| Compound | Symmetry | Case | Theory | Remark | Result |
|---|---|---|---|---|---|
| a bilayer of α-In2Se3-type In2S3 (fourfold side up) on α-In2Se3-type In2S3 (fourfold side down) sliding from AbBcA BaCcB to AbBcA CbAaC stacking | - | sites lettered from the bottom, anions in capitals | rev-vdW-DF2 | not checked against measurements; a layer's own planes slip at some shifts, so it may keep its form only by symmetry | theoretical shear strength for interlayer slip 388 MPa |
| HfO2 | Pca21 | C on O's site next to N on O's site, charge 0, spin 1/2, on the O site with 4 Hf at a mean 2.18 Å and the O site with 4 Hf at a mean 2.18 Å, about C1 symmetry, nucleus: Hf with 6 O at 2.02 to 2.25 Å and 1 N at 2.53 Å, 3.6 Å from the atom with the most spin | DD-PBE0 on HSE06 geometries | the electron may be partly the host's own; the isotropic part lacks core polarization | A_iso(¹⁷⁷Hf) 30.7 MHz; axial part (A∥ − A_iso)/2 of the ¹⁷⁷Hf hyperfine tensor 2.78 MHz |
| fragmentation of surface-bound Co(CO)₄ into surface-bound Co(CO)₃ and CO on CoSi(100) with Co/Si termination and a pre-existing Si adlayer of 13.7 atoms nm⁻² | - | lateral cell area: 1.17 nm² | rev-vdW-DF2 | this method missed its lab check on clean surfaces' barriers; the surface itself rearranges; the saddle has no imaginary mode on a rigid slab | forward activation barrier from the adsorbed reactant 0.26 eV |
| bare θ-TaN(0001), ending in Ta | - | surface Ta atom (bonded to 3 N, and to 2 O and Cl of the adsorbate; level with the adsorbate-free surface's top heavy atom) beside reacted MoO2Cl2 (split into ClMo (on Ta), 2 × O (on Ta) and Cl (on Ta)), surface concentration Γ = 1.12 nm⁻² | r2SCAN on r2SCAN+rVV10 geometries | the surface is metastable, as it has a lower form; other products may be lower | ground-state partial charge on Ta from Bader analysis 1.76 e; Bader charge of Ta with the core hole (hole charge included) 1.24 e |
| W–O bond cleavage in WO₂(OH)-OWO₂OH (a cluster model of WO₃) by H₃PO₄ in aqueous solution | - | 4 additional explicit water molecules, 1 M etchant, pathway in which the metal first binds the incoming group | LC-ωPBE-D3(BJ)/SMD//B3LYP-D4 | this method missed its lab check; the vibrations don't confirm a saddle; includes the metal's uptake of water; the metal may hold too few waters; forms with a further bridge, which can be much lower, were left out | activation free energy from the separated reactants to the first transition state (W–O bond formation) at 25 °C -20.8 kJ/mol |
| wurtzite AlN | P63mc | Zr on Al's site next to interstitial H, charge -1, spin 1/2, about Cs symmetry, nucleus: Al with 4 N at 1.81 to 1.90 Å, 3.23 Å from the atom with the most spin, mean of 2 alike | DD-PBE0 on HSE06 geometries | - | local spin population from Voronoi analysis 0.012 electrons |
| rutile SnO₂ | P4₂/mnm | In–In complex (InSn–InSn), charge +1, spin 3/2, about C1 symmetry, nucleus: In with 6 O at 2.06 to 2.29 Å, part of the defect, 2.22 Å from the atom with the most spin | PBEsol on HSE06 geometries | a lower, rearranged state exists; a state with opposed spins is lower; the ground state is unsure; not a gapped ground state in this method | e²Qq/h of ¹¹⁵In 140 MHz; local spin population from Voronoi analysis -0.008 electrons |
| SiO2 on Si0.75Ge0.25(001) strained to Si | - | Si vacancy (charge -1; spin moment 1 μB; 3.4 Å into the Si0.75Ge0.25 from the interface; nearest its centre are Si at 0.3 Å, Si at 2.1 Å and Si at 2.4 Å) in a stack | PBEsol on HSE06 geometries | atoms' shifts narrowly missed their lab check; one small model of the interface; the alloy is an ordered stand-in; atoms move off their sites; a bond of the stack has broken; the defect has rebonded away from its first site | initial-state Si 2p binding energy shift due to the defect, for a single atom 0.3 Å from the defect centre -0.01 eV; initial-state Si 2p binding energy shift due to the defect, for a single atom 2.1 Å from the defect centre -0.04 eV; initial-state Si 2p binding energy shift due to the defect, for a single atom 2.4 Å from the defect centre -0.43 eV; initial-state Ge 2p binding energy shift due to the defect, for a single atom 2.4 Å from the defect centre -0.35 eV; initial-state Si 2p binding energy shift due to the defect, for a single atom 2.8 Å from the defect centre 0.35 eV; initial-state Si 2p binding energy shift due to the defect, for a single atom 3.6 Å from the defect centre -0.59 eV |
| interstitial O near the interface of amorphous HfO2 on amorphous In3GaZn2O8 | - | 4.3 Å into the amorphous In3GaZn2O8 from interface 2, bonded to 1 In + 2 O at charge +2, bonded to 3 In + 1 Zn at charge -2 | HSE06 hybrid DFT | one site in one model; the glass itself may hold the carrier; not converged with the cell's size; its depth differs with its charge; this method missed its lab check | +2/0 trap level above the valence band edge of amorphous In₃GaZn₂O₈ 0.71 eV; (+2/0) charge transition level below the CBM of amorphous In₃GaZn₂O₈ 1.55 eV; +2/0 trap level above the valence band edge of amorphous HfO₂ 0.84 eV; (+2/0) charge transition level below the CBM of amorphous HfO₂ 4.71 eV |
| breaking of the Si–N bond of Si(NH₂)₂-NH by a water molecule with the aid of H₃PO₄ in aqueous medium (silicon nitride modeled as the ring cluster Si(NH₂)₂NH(SiH₂NH)₃) | - | 3 additional explicit water molecules, 1 M etchant, associative mechanism | LC-ωPBE-D3(BJ)/SMD//B3LYP-D4 | this method missed its lab check | Gibbs energy change ΔG for forming the prereaction complex from the separated reactants at 25 °C -18.3 kJ/mol; activation free energy from the separated reactants to the first transition state (Si–O bond formation) at 25 °C 12.8 kJ/mol; ΔG of the first intermediate (adduct) vs. separated reactants at 25 °C -42.6 kJ/mol; free energy at 25 °C of the second activated complex (2 hydrogen transfers) relative to the sum of the individual reactant free energies -28.7 kJ/mol; G(INT2, adduct) − G(separated reactants) at 25 °C -61.4 kJ/mol; ΔG(TS3, Si–O formation) vs. separated reactants at 25 °C -16.4 kJ/mol |
| amorphous In-Zn-O with In:Zn = 5:1 | - | O atom (bonded to 3 In and 1 Zn; 2.70 Å from the defect) at an O vacancy with one H 2.8 Å away (charge -1; as H on metal; the missing O was bonded to 3 In; the metals nearest to the vacant site are In at 1.5 Å, In at 1.9 Å, In at 2.3 Å, In at 2.8 Å and In at 3.4 Å) | r2SCAN meta-GGA | such values missed their lab check; a learned potential made the glass; metals trap two of the electrons, and in HSE06 such forms are almost never as stable as charge +1 | C_Q (e²qQ/h) of ¹⁷O -1.88 MHz; asymmetry parameter of the nuclear quadrupole interaction 0.16 |
| InAl3As4 | P-43m | Pd on Al's site, an ordered alloy | r2SCAN meta-GGA | - | Bader charge of the Pd atom in charge state +1 -0.06 e; Bader charge of the Pd atom in charge state 0 -0.06 e |
| threefold-coordinated Ge with a dangling bond, bonded to two Ge and one Si, near the interface of SiO₂ on strain-relaxed Si₀.₂₅Ge₀.₇₅(001) | - | 0.5 Å into the Si0.25Ge0.75 from interface 2, total charge 0, reaction: Ge• + NH3 → Ge-NH2 + H | LC-ωPBE | one path at one site in one model; the bonds that change differ from those named; the released atom ends up bonded, not free; an end point may not be fully relaxed; the reactants have a lower arrangement; not checked against measurements | energy of the initial state with respect to the neutral dangling bond plus free NH₃ 0.40 eV |
| gaseous Ti(MeCp)H3 | - | name: trihydrido(methylcyclopentadienyl)titanium | ωB97X-D3(BJ) | - | min. Ti-C distance (centre to ligand) 2.316 Å; longest centre–ligand distance r_max(Ti–C) 2.324 Å; titanium–hydrogen distance (centre to ligand) 1.708 Å; H–Ti–H angle 110 deg; smallest H-Ti-MeCp angle 108 degrees; largest H-Ti-MeCp angle 111 degrees |
| O vacancy near the interface of a-HfO₂ on ML WSe₂ | - | z = 2.5 Å into a-HfO₂ (z = 0 at interface 1), bonding neighbors: 3 Hf | HSE06+D3(BJ) | one site in one model; this method missed its lab check | isotropic HFCC (177Hf) of the atom with the largest spin population, charge state +1 171.6 MHz |
| amorphous In-Ga-Zn oxide (In:Ga:Zn = 1:3:2) | - | Ga atom (bonded to 5 O; 3.18 Å from the defect) at an O vacancy with one H 3.8 Å away (charge -1; as H on metal; the missing O was bonded to 3 Ga; the metals nearest to the vacant site are Ga at 1.4 Å, In at 2.1 Å, Zn at 2.4 Å, Ga at 3.3 Å and Ga at 3.4 Å) | LAK on r2SCAN geometries | such values missed their lab check; a learned potential made the glass; metals trap two of the electrons, and in HSE06 such forms are almost never as stable as charge +1 | C_Q(⁷¹Ga) 20.7 MHz |
| diamond cubic Si | - | Li–Au complex (Liᵢ–Au_{Si}), charge -1, spin 1/2, about C1 symmetry, nucleus: Au with 4 Si at 2.35 to 2.44 Å and 1 Li at 2.44 Å, part of the defect, 2.44 Å from the atom with the most spin | r2SCAN on HSE06 geometries | - | local spin population from Voronoi analysis 0.178 electrons |
| α-cristobalite SiO2(101) with 4.9 single silanols per nm² | - | reaction O-V(C5H5)* + H2O → O-V(OH)* + CpH (co-reactant's ligand exchange; following O-H* + VCp2 → O-V(C5H5)* + CpH; the grafted V is bonded to one O and one OH of the surface), 1.63 nm² cell | r2SCAN+rVV10 | not checked against measurements | reactant adsorption energy (negative if bound) -0.97 eV; reaction energy with both reactants and products at infinite separation 0.96 eV; overall reaction energy at the best site found, separated reactants to separated products 0.87 eV; E(adsorbed products) − E(separated reactants), before desorption -0.36 eV; energy cost of desorbing the gaseous product from the surface 1.32 eV |
| atomic H adsorbed on Al-terminated γ-TiAl(110) precovered with 3.7 CH3CH(CH3)O per nm² | - | lateral cell area: 1.37 nm² | RPBE//rev-vdW-DF2 | the same calculation in rev-vdW-DF2 missed its lab check on clean surfaces; the search may have missed a lower arrangement of the layer | ΔE_f (vs. H₂(g)) -0.56 eV; adsorption energy difference from the bare surface (positive if weaker) -0.16 eV |
| amorphous Ga-Zn-O with Ga:Zn = 1:1 | - | Zn atom (with a share of the trapped electrons; neighbours O at 1.92, 2.04 and 2.37 Å; nearest metal Ga at 2.51 Å; 3.38 Å from the defect) at interstitial H (charge -1; as a hydroxyl; nearest metals Zn at 2.5 Å, Ga at 2.5 Å, Zn at 2.5 Å, Ga at 2.6 Å and Ga at 3.0 Å) | HSE06 on r2SCAN geometries | such values missed their lab check; a learned potential made the glass; metals trap two of the electrons; includes a lasting rearrangement of the glass | ⁶⁷Zn C_Q 31.3 MHz; asymmetry parameter of the nuclear quadrupole interaction 0.83 |
| a Si dangling bond (backed by two Si and one O) near the interface of La-doped HfO2/SiO2 on Si(001) | - | 0.5 Å into the Si from interface 1, the upper (001) face of Si against SiO2, total charge 0, reaction: Si• + H2 → Si-H + H | r2SCAN+rVV10 | one path at one site in one model; may include a change elsewhere in the stack; the same calculation in HSE06 missed its lab check | reaction energy for infinitely separated reactants and products 0.99 eV |
| ferroelectric LiNbO3 | R3c | Pt on Nb's site, in the growth that favours it most, with chemical potentials relative to the elements of -0.03 eV for Pt and -7.72 eV for Nb | r2SCAN with HSE06 band edges | not checked against measurements | defect formation energy at the valence band maximum (q = -2) 7.87 eV; defect formation energy at the valence band maximum (q = -3) 11.99 eV; defect formation enthalpy with the Fermi energy at midgap 1.37 eV |
| amorphous Ga-Zn-O with Ga:Zn = 1:5 | - | Zn atom (bonded to 4 O; 2.45 Å from the defect) at interstitial H (charge -1; as a hydroxyl; nearest metals Ga at 2.4 Å, Zn at 2.4 Å, Zn at 2.8 Å, Zn at 3.0 Å and Zn at 3.1 Å) | r2SCAN meta-GGA | such values missed their lab check; a learned potential made the glass; metals trap two of the electrons, and in HSE06 such forms are almost never as stable as charge +1; includes a lasting rearrangement of the glass | ⁶⁷Zn C_Q 18.7 MHz; asymmetry parameter of the nuclear quadrupole interaction 0.37 |
| non-crystalline In–Ga–Zn oxide with [In]:[Ga]:[Zn] = 2:3:1 | - | O atom (bonded to 2 In and 1 Ga; 3.73 Å from the defect) at an O vacancy (charge 0; the missing O was bonded to 3 In; nearest metals In at 1.8 Å, In at 2.0 Å, In at 2.5 Å, Zn at 3.4 Å and Ga at 3.5 Å) | LAK on r2SCAN geometries | such values missed their lab check; a learned potential made the glass; the sign means little, as η is near 1 | C_Q (e²qQ/h) of ¹⁷O -3.81 MHz |
| RuAl | Pm-3m | F randomly substituted for Ru, 24% of Ru sites, equivalent to 11.8 per 100 total lattice sites | r2SCAN on PBEsol geometries | the lattice partly rebuilt itself on relaxing | Fermi-level DOS per atom 0.57 states/(eV atom) |
| the reaction HCOOH* → HCO* + OH* on Ru(10-15) precovered with 1.8 PhEt per nm² | - | 1.69 nm² cell, PhEt: ethylbenzene | rev-vdW-DF2 | not checked against measurements; an adsorbed state may be short-lived | reaction energy E_rxn, non-interacting separate adsorbates -0.75 eV |
| Cl on O's site in amorphous In-Ga-Zn oxide (In:Ga:Zn = 5:1:3) | - | at an O site originally bonded to Zn at 1.99 Å, In at 2.05 Å, In at 2.09 Å | DD-PBE0 | a learned potential made the glass; not checked against measurements; one site in one model; includes a lasting rearrangement of the glass | O-vacancy filling reaction energy vs. ½Cl₂ (q_empty = 0, q_filled = +1, E_F at CBM, favorable below zero) -1.80 eV; O-vacancy filling reaction energy vs. ½Cl₂ (q_empty = +2, q_filled = +1, E_F at CBM, favorable below zero) -2.49 eV |
| Nb on the Hf sublattice at the 180° domain boundary on (100) in polar orthorhombic HfO₂ (Pca2_1, No. 29) | - | tetragonal component reversed, polar layers kept in register, charge +1, site (0, 0, 0) in fractional coordinates of the non-polar parent cell, 51 Å² of wall for each defect, switching path with O crossing the cation plane | LDA on r2SCAN+rVV10 geometries | not checked against measurements; uncorrected for its images' field, which can attract the wall | barrier to the wall stepping through the defect in the more favourable direction 0.139 eV; energy barrier for the domain wall to step through the defect in the harder direction 0.219 eV; overall migration barrier of the domain wall past the defect in the easier direction 0.216 eV; ΔE_barrier for the DW to pass the defect, overall, harder direction 0.219 eV |
| α-Al₂O₃ | - | Ru interstitial (Ruᵢ), charge 0, spin 1, about S6 symmetry, nucleus: O with 4 Al at 1.86 to 1.98 Å, 4.68 Å from the atom with the most spin, mean of 6 alike | r2SCAN on HSE06 geometries | the ground state is unsure | C_Q(¹⁷O) 2.23 MHz; local spin population from Voronoi analysis 0.003 electrons |
| amorphous In-Zn-O with In:Zn = 1:5 | - | Zn atom (bonded to 4 O at 1.93 to 2.04 Å), pristine structure from quench run 5 | HSE06 on r2SCAN geometries | such values missed their lab check; a learned potential made the glass | ⁶⁷Zn C_Q 28.9 MHz |
| IrAl | Pm-3m | Ta-for-Al substitution (TaAl) | PBEsol on r2SCAN geometries | not checked against measurements; may not be converged with the cell's size | Ta impurity formation energy, referenced to bulk Ta and bulk Al 1.91 eV |
| Si/Ti-terminated Ti₅Si₃(0001) with adsorbed cyclo-CCHCHCHCHCH | - | - | rev-vdW-DF2 | the program warned about an electronic state | net atoms-in-molecules (AIM) charge of the adsorbate -1.32 e; ΔΦ (after minus before adsorption) at one adsorbate per 1.44 nm² -0.36 eV; highest unscaled harmonic adsorbate frequency ω_max 3114 cm-1 |